Simulation summary

According to HSE12, KLi2Sb in R-3m has a lowest optical phonon at the zone centre (negative if imaginary) of 62.74 cm⁻¹. According to HSE06, Ba3CaFeO9Ru in P3m1 has an energy of formation of -2.11 eV per atom. According to PBEsol, HfMo2C2N in P3m1 (remark: without LO-TO splitting) has a top optical phonon of 649 cm⁻¹. At the r2SCAN level, LiSrZn in P4/nmm (using the SrMgZn cell parameters) shows a lowest optical phonon at the zone centre (negative if imaginary) of 65.06 cm⁻¹. At the PBEsol level, Al2CaTe4 in P4/nbm (+1% isotropic strain within the (001) plane) shows a calculated band gap of 1.16 eV. According to r2SCAN+D3(BJ), H4SnAs2F2 in C2/m has a mean distance from the As site to its 2 nearest neighbours of 1.497 Å. At the WC level, CuNi2Sn in I4/mmm shows a density of states within about 0.2 eV of the Fermi level of 0.573 states/eV per atom and a mean Fermi velocity of 5.127 10⁵ m/s. At the PBEsol level, MgNi5 in Cmmm shows an energy of formation of -0.03 eV per atom. At the MS0 level, As2Sc3Zr in P-4m2 (using the Sc3ZrSb2 cell parameters) shows a calculated band gap of 0.00 eV. At the r2SCAN level, Ag5Ni in Cmmm (-0.75% isotropic strain within the (001) plane) shows a lattice constant a of 4.024 Å, a lattice constant b of 11.85 Å, a lattice constant c of 4.037 Å, a density of 10.32 g/cm³, a mean distance to the nearest neighbour of 2.778 Å and a shortest distance from Ag to its first shell of neighbours of 2.777 Å. According to r2SCANh, PbPdTi in F-43m has a calculated smallest direct gap of 1.598 eV. According to PBEsol, TiReS3Se in P3m1 has a density of states within about 0.2 eV of the Fermi level of 0.696 states/eV per atom, a spin polarisation near the Fermi level of 30.05 % and a largest spin moment on one atom of 0.322 μB. According to HSE06+D3(BJ), Bi2O4Sr in C2/m has a volume of 17.2 Å³ per atom. According to r2SCAN, CoIn5Lu in P4/mmm has a volume of 21.5 Å³ per atom. According to vdW-DF-cx, Ba2Lu2O5 in P4/mmm (pressurized to 4 GPa) has a calculated smallest direct gap of 2.027 eV. At the rSCAN level, O4PbSi in I-4 shows an energy of formation of -1.81 eV per atom. According to HSE06, PSZr in P4/nmm (remark: doubtful: it includes the strain energy of another functional's geometry) has an energy of formation of -1.39 eV per atom. At the r2SCAN level, Cu3LiS4Ti in P-43m shows a mean electron mass of 1.57 electron masses. According to HSE06, Al2NP in Pmn21 has a calculated smallest direct gap of 1.067 eV. According to HSE06, Ag2EuGaGe in I4mm has a lowest optical phonon at the zone centre (negative if imaginary) of 54.48 cm⁻¹. According to PET-OMat-S (machine-learned potential), AlAs5Ga2In2 in I-4m2 has a lowest optical phonon at the zone centre (negative if imaginary) of 46.10 cm⁻¹. At the SevenNet-l3i5 (machine-learned potential) level, Ba4TeSe3 in R-3m (remark: without LO-TO splitting) shows a top optical phonon of 126 cm⁻¹. At the HSE06 level, Al2AsGa2Sb3 in P3m1 shows a volume of 27.7 Å³ per atom. At the PBEsol level, ilmenite-type ZnSnO3 in R-3 shows a static permittivity of 14.9.